First-principles data

[DFT-LDA] rutile TiO2, (001) film, -3% biaxial strain, space group P42/mnm, ideal rutile axes with a ≤ b (remark: the same calculation in r2SCAN+rVV10 missed its lab check; r2SCAN+rVV10 missed a lab check of how strain shifts anatase's soft mode; undoped rutile TiO2 comes out much too soft): soft TO mode frequency for E ∥ a = 150 1/cm, soft-mode frequency along the b axis = 150 1/cm, soft-mode frequency along the c axis = 160 1/cm, fractional soft-mode contribution to ε_ion along a = 0.94, relative weight of the soft mode in the phonon part of the permittivity (E ∥ b) = 0.94, soft-mode fraction of the ionic dielectric constant along c = 1
[r2SCAN+rVV10] perovskite SrHfO3, (111) film at -2% biaxial strain, space group P21/c, pseudocubic axes a ≤ b ≤ c (remark: this method missed its lab check; r2SCAN+rVV10 missed a lab check of how strain shifts anatase's soft mode): soft TO mode frequency for E ∥ a = 134 1/cm, soft-mode frequency along the b axis = 218 1/cm, soft-mode frequency along the c axis = 218 1/cm, fractional soft-mode contribution to ε_ion along a = 0.10, relative weight of the soft mode in the phonon part of the permittivity (E ∥ b) = 0.18, soft-mode fraction of the ionic dielectric constant along c = 0.18